First-principles data

PET-OMAD-S (machine-learned potential) run on ordered Ge0.5Sn0.5Si2N4 [#6] finished: bulk elastic modulus = 180 GPa
DFT (LDA) run on ordered Bi2S0.5Se2.5 [#12] finished: lowest zone-center optical phonon frequency (negative if imaginary) = 44.44 cm^-1
DFT-r2SCAN run on ordered Ga1.5Al0.5NP [#156], Pb-for-Al substitution, site fraction 1/4 (remark: doubtful) finished: net magnetic moment of the simulation cell (spin only) = 0.375 μB, largest atomic spin magnetic moment = 0.076 μB
DFT-PBEsol run on MgZnO2 [P3m1], (11-20) surface, 6.5 Å film finished: average distance from each atom to its closest neighbor = 1.904 Å, film thickness t from the outermost nuclear positions = 4.903 Å, closest atom–atom distance = 1.862 Å
DFT-PBE run on Li4BaSe2I2 [#123], Bi-for-Se substitution, site fraction 1/8 finished: unit-cell edge length a = 4.903 Å, unit-cell edge length c = 11.74 Å, average nearest-neighbor distance at the 4-coordinate dopant site = 2.772 Å, volumetric strain based on volume per atom = 2.143 %
DFT-PBE run on Ca6N2BiSb [#225] finished: bulk elastic modulus = 56 GPa
DFT-PBE run on B1 zinc monoxide finished: density ρ = 6.658 g/cm3, average distance from each atom to its closest neighbor = 2.165 Å, average distance between Zn and its 6 nearest neighbours = 2.165 Å; vs lab value: density 6.91 g/cm³ (rock salt)
DFT-PBEsol run on Ni3Ga, (111) slab, roughly 8 Å in thickness, outermost Ga sites occupied by Ge finished: work function = 4.87 eV
PBE+D3(BJ) run on Sn3GeS8 [I-42m] (remark: doubtful) finished: hole conductivity effective mass (directional harmonic mean) = 1.592 m_0
PBE+D3(BJ) run on BiSb3Te6 [Pm] finished: frequency of the highest optical mode at Γ in the computed cell = 165.5 cm^-1, mixing enthalpy with respect to R-3m Bi2Te3 and R-3m Sb2Te3 = 1.454 meV per atom
MACE-MPA-0 (machine-learned potential) run on rock-salt TiN [Fm-3m], S substituting for N, 1 in 16 finished: ΔE_sub = 2.37 eV
DFT (LDA) run on ScAlO3 perovskite [Pnma], (001) surface, 9.9 Å film finished: ionization potential = 6.62 eV
DFT-PBE run on FeNiB [#38], Pd-for-Ni substitution (site 2 of 3), site fraction 1/8 finished: unit-cell edge length a = 4.266 Å, lattice constant b = 7.161 Å, unit-cell edge length c = 7.173 Å, average nearest-neighbor distance at the 15-coordinate dopant site = 2.542 Å, volumetric strain based on volume per atom = 2.488 %
DFT-PBE run on HfZrGe2O8 [I-4], neutral Ge vacancy (site 1 of 2), 24-atom cell finished: net magnetic moment of the simulation cell (spin only) = 3.999 μB, largest atomic spin magnetic moment = 0.589 μB
revPBE run on BaSnHfZrO6 [#42] finished: m_e* = 0.82 m_0
DFT-r2SCAN run on Ga3PAsSb [P3m1], (11-20) surface, 8.1 Å film (remark: doubtful: it includes the strain energy of another functional's geometry) finished: surface energy σ = 0.59 J m⁻²